formula  symmetry  functional  average electron effective mass [m₀]
ordered Cd0.5Zn0.5Sn0.5Ge0.5O3  R3, no. 146  r2SCAN  0.22